Calculations on B2Al5As5Sb2 in R3m with PET-OMAD-S (machine-learned potential) yield a volume of 21.4 Å³ per atom.